First-principles data

formula	case	method	remark	result	experiment
film of Au (111) on rock salt-type MgO (110)	-	r²SCAN+rVV10	-	spacing 2.43 Å	-
6H-SiC (0001)–Zr2Rh interface	-	r2SCAN	-	interface energy 0.89 J/m²	-
tetragonal WSi2 (001) grown on hexagonal Tb (0001)	-	r²SCAN+rVV10	-	work of separation 4.13 J/m²; shortest distance across 2.81 Å; contact potential 1.30 eV	-
Si (001)–Rh interface	-	r2SCAN	-	interface energy -3.94 J/m²	-
hexagonal TaB2 (10-11) on hexagonal Li3P (10-10)	-	r²SCAN+rVV10 with HSE06 band edges	this method failed a lab check: a barrier's change between two metals on one substrate	electron barrier 0.44 eV; hole barrier 0.84 eV	-
cubic Nb3Ge (100) on monoclinic La2SiO5 (100)	-	r²SCAN+rVV10 with HSE06 band edges	this method failed a lab check: a barrier's change between two metals on one substrate	electron barrier 2.22 eV; hole barrier 4.02 eV	-
Cr on 4H-SiC(000-1)	-	r²SCAN with HSE06 band edges	this method failed its lab check	electron barrier 1.25 eV; hole barrier 1.89 eV	Cr on SiC: Schottky barrier for electrons 1.2 eV (300 K, n-type; average where reported values spread)
germanium substitution for gallium at the NiAl(001)/GaAs(001) interface	1.56×10¹⁴ cm⁻²	r2SCAN	an idealized interface; this method failed its lab check on Si and Ge	energy relative to the main interface site (in place of Ga, in the interior of GaAs) 0.66 eV; energy relative to the main interface site (in place of Ga, in the sixth atomic layer of GaAs) 0.49 eV; energy relative to the main interface site (in place of Ga, in the fourth atomic layer of GaAs) 0.31 eV; energy relative to the main interface site (in place of Ga, in the second atomic layer of GaAs) 0.00 eV	-
Si (110)–Rh2Si interface, with segregated Cl	-	r2SCAN	-	interface energy -0.07 J/m²	-
Si (111)–YSe interface	-	r2SCAN	-	interface energy 0.33 J/m²	-
tetragonal Zr3GeO8 (101) grown on hexagonal Ti (0001)	-	r²SCAN+rVV10	an idealized interface; this method failed its lab check	inverse interface capacitance with frozen ions -3.5 m²/F; added equivalent oxide thickness with frozen ions -1.2 Å	-
rhombohedral Zn2SiO4 (11-20) on orthorhombic ZrO2 (110)	-	r²SCAN+rVV10 with HSE06 band edges	-	valence offset (film less substrate) -0.35 eV; conduction offset (film less substrate) -1.00 eV	-